First-principles data

Formula & Case & Theory & Remark & Result \\
\hline
H₂O₂ on am-SiO₂ with a surface Si-CH₃ concentration of 4.1×10¹⁴ cm⁻² & coverage 0.69 × 10¹⁴ cm⁻², molecular state & rev-vdW-DF2//r²SCAN+rVV10 & not checked against measurements; one small patch, and a learned potential made the glass; at best metastable, as a reacted form is lower in r2SCAN+rVV10 & adsorption energy E_ads (negative = exothermic) -0.47 eV \\
wurtzite AlN co-doped with Ca (16.7% of cation sites) and Zr (16.7% of cation sites) & (0001) film, -3% epitaxial strain, one Al₃₂Ca₈Zr₈N₄₈ SQS supercell & r²SCAN+rVV10 & this method missed its lab check & thickness coupling coefficient kt² 3.8 % \\
amorphous In-Ga-Zn oxide (In:Ga:Zn = 1:2:1) & O atom (bonded to 3 Ga and 1 Zn; 3.22 Å from the defect) at interstitial H (charge -1; as a hydroxyl; nearest metals Ga at 2.5 Å, Ga at 2.6 Å, Ga at 2.6 Å, Ga at 2.6 Å and In at 2.6 Å) & r2SCAN meta-GGA & not checked against measurements; a learned potential made the glass; metals trap two of the electrons, and in HSE06 such forms are almost never as stable as charge +1; without the cell's charged background, about 0.2 eV higher per unit of positive charge; with the core hole its sign may differ & initial-state oxygen 1s core-electron binding energy minus its mean value in the film without defects -0.14 eV; change in the atom's initial-state O 1s binding energy on introducing the defect -0.10 eV \\
amorphous InGaZnO₄ quenched at 3 K/ps & O atom (neighbours Ga at 1.85 Å (which has 4 O), Ga at 1.88 Å (5 O), Zn at 1.94 Å (4 O)), undefected host, quenched structure no. 1, broadening width 1 eV, energies corrected to reproduce the experimental peak in ZnO & r²SCAN with a full core hole & such values missed their lab check; a learned potential made the glass & X-ray absorption onset E_onset at the O K edge (0.25 Mb criterion) 532.79 eV; O K-edge XAS centroid (528–548 eV) 538.51 eV; location of the 1st of 2 maxima in the O K-edge absorption cross-section 535.2 eV; O K-edge NEXAFS peak energy (2nd peak out of 2) 545.0 eV \\
perovskite SrHfO₃:Mg (1 Mg_Sr per 8 f.u.) & stress-free, space group Pm & r²SCAN+rVV10 & not checked against measurements & mean distance between strontium and its coordinating neighbours 2.659 Å; d_min of Sr bonds 2.472 Å; effective number of nearest neighbors around Sr 8; maximum strontium offset with respect to its site in the ideal structure 0.23 Å; mean distance between magnesium and its coordinating neighbours 2.064 Å; d_min of Mg bonds 2.049 Å \\
Si0.5Ge0.5(100)-(2×1), with one Cl on each dimer atom & band of the Ge-Cl stretch of Cl bonded to Ge (4 modes per cell), 1.2 nm² cell & rev-vdW-DF2 & one random arrangement of the alloy & harmonic freq. (intensity-weighted avg.) 384 1/cm \\
bare W(110) slab & Cl atom (bonded to 3 W of the surface; one of 2 alike) of reacted SiH2Cl2 (split into SiH2 (on W) and 2 × Cl (on W)), surface coverage 0.88 nm⁻² & r²SCAN+rVV10 & other products may be lower & d_min(Cl_ads–W_surf) 2.48 Å; longest Cl–W bond length to the surface 2.59 Å; height above the topmost non-hydrogen atom of the adsorbate-free surface 1.9 Å \\
Mo(110) (clean surface) & reaction [C4H10N]* + MoCl5 → Cl* + [C4H10N]MoCl4* at a full inhibitor layer of butylamine (bound by BuNH2 → C4H10N* + ½ H2; 5.9 per nm²), less one molecule per cell,, 1.54 nm² surface unit cell & optB88-vdW//r²SCAN+rVV10 & not checked against measurements & ΔEr for non-interacting reactants going to non-interacting products -0.49 eV \\